Simulation summary

Task: estimate the r²SCAN shifted to the HSE06 gap result for As2 Li2 Si1 (Ibam).
Answer: refractive index n (λ → ∞) 2.89, electronic part of the relative permittivity (εel) 8.37, refractive index at a wavelength of 589 nm 3.44, long-wavelength refractive-index anisotropy 0.624, birefringence Δn at 589 nm 0.967 and direct absorption onset at α = 1 μm⁻¹ 2.04 eV

Q: What does r²SCAN+U shifted to the HSE06 gap give for CoVAsO6 (P-31c)?
A: The refractive index n (λ → ∞) is 2.50, the electronic part of the relative permittivity (εel) is 6.25, the refractive index at a wavelength of 589 nm is 2.86, the long-wavelength refractive-index anisotropy is 0.200, the birefringence Δn at 589 nm is 0.271 and the direct absorption onset at α = 1 μm⁻¹ is 2.34 eV.